Computed values

Within r²SCAN with HSE06 band edges, a V2AlC contact to diamond(111) (remark: this method failed its lab check) is found to have an electron barrier of 4.27 eV and a hole barrier of 1.03 eV.
a ScNi2 contact to c-BN(001) was studied in r²SCAN with HSE06 band edges (remark: this method failed its lab check), where its electron barrier equals 3.74 eV and its hole barrier equals 2.05 eV.